Computed values

compound	space group	system	functional	energy of formation [eV per atom]
TiV4W	C2/m, no. 12	no spin	r2SCAN	0.0
CaCu12	I4/mmm, no. 139	-	r2SCAN	0.0
ScTcGe2	Immm	-	r2SCAN	-0.6
MnIrO4	Cmmm, no. 65	-	r²SCAN+rVV10	-1.5
MgIn2Se4	R-3m, no. 166	-	rev-vdW-DF2	-0.7
Y2ZnS4	Pnma, no. 62	-	r2SCAN	-2.0
Cu3InSb2	Cmcm, no. 63	-	r²SCAN+rVV10	0.0
Mn2Fe3Ga3	C2/m, no. 12	-	r2SCAN	-0.1
AgBiO2	P21/m, no. 11	-	r2SCAN	-0.9
BaFeTeO6	P312, no. 149	-	r²SCAN+U	-1.8
Zr2Co2Pb	P4/mbm, no. 127	-	r2SCAN	-0.3
Mg2HfZr2	I4/mmm, no. 139	-	r2SCAN	0.0